compound & space group & case & functional & distance from niobium to the furthest atom in its first coordination sphere [Å] & ε$_⊥$ (normal to the (100) plane) [%] \\
\hline
monoclinic HfTiNb$_2$Si$_4$ & Pm, #6 & biaxial ε$_∥$ = -0.75%, (100) plane & r²SCAN & 2.809 & 0.454 \\